Calculated properties

Formula & Case & Functional & Remark & ¹⁷O quadrupole coupling constant (C_Q) [MHz] \\
\hline
Ga₂O₃ in the amorphous state & O atom (bonded to 3 Ga at 1.85 to 1.89 Å), defect-free, melt-quenched sample 6 & LAK on r2SCAN geometries & such values missed their lab check; a learned potential made the glass & 5.04 \\
amorphous In-Ga-Zn-O (In:Ga:Zn = 1:2:1) & O atom (bonded to 1 In, 2 Ga and 1 Zn at 2.00 to 2.19 Å), defect-free, melt-quenched sample 5 & r2SCAN with semicore states & such values missed their lab check; a learned potential made the glass & -1.61 \\
amorphous ternary oxide containing gallium and zinc in a mole ratio of 1 to 1 & O atom (bonded to 2 Ga and 1 Zn; 2.89 Å from the defect) at an O vacancy (charge 0; the missing O was bonded to 1 Ga and 2 Zn; nearest metals Zn at 1.4 Å, Ga at 1.7 Å, Zn at 1.9 Å, Ga at 3.1 Å and Ga at 3.4 Å) & LAK on r2SCAN geometries & such values missed their lab check; a learned potential made the glass & 4.20 \\
amorphous In-Ga-Zn-O (In:Ga:Zn = 1:3:2) & O atom (bonded to 3 Ga; 3.36 Å from the defect) at an O vacancy (charge +2; the missing O was bonded to 2 Ga; nearest metals Ga at 1.6 Å, Ga at 2.7 Å, Zn at 2.8 Å, Ga at 3.1 Å and In at 3.5 Å) & HSE06 on r2SCAN geometries & such values missed their lab check; a learned potential made the glass; includes a lasting rearrangement of the glass & 6.73 \\